Calculations on an O atom (neighbours Zn at 1.88 Å (which has 3 O), Zn at 1.95 Å (4 O), In at 2.10 Å (3 O); 4.09 Å from the defect) at an O vacancy holding one H (charge 0; as H on metal; the missing O was bonded to 2 In and 1 Zn; nearest metals In at 2.1 Å, Zn at 2.2 Å, In at 2.4 Å, Ga at 3.1 Å and Ga at 3.8 Å) in underdense amorphous InGaZnO4 of density 4.75 g/cm³ with HSE06 on r2SCAN geometries (remark: not checked against measurements; a learned potential made the glass; it may ionize in a larger cell; this form is never the stable one in HSE06) yield a ¹⁷O isotropic hfcc of -98.0 MHz, a smallest-magnitude principal value of the ¹⁷O hyperfine tensor of -83.0 MHz, a ¹⁷O hyperfine coupling A_yy (intermediate-magnitude principal value) of -84.0 MHz and a ¹⁷O hyperfine coupling A_zz (largest-magnitude principal value) of -127 MHz.